Computed values

[r2SCAN meta-GGA] rhombohedral Sc3Ni8Cu in R3m, No. 160: scandium 3d density of states at the Fermi energy per eV per scandium atom = 0.33, nickel 3d density of states at the Fermi energy per eV per nickel atom = 0.79, copper 3d density of states at the Fermi energy per eV per copper atom = 0.071
[r2SCAN+rVV10] C11H14N2O5 in P-1: mean Bader effective charge Q_B of C = 0.41 e, mean Bader effective charge Q_B of H = 0.08 e, mean Bader effective charge Q_B of O = -0.92 e, mean Bader effective charge Q_B of N = -0.50 e